Calculations on ScGeO(001) surface in P4/nmm with r²SCAN yield a work function of 4.97 eV.
Calculations on Li2Mg3Ni(01-11) surface in P-3m1 (nonmagnetic calculation) with r²SCAN yield a surface energy of 0.81 J/m2.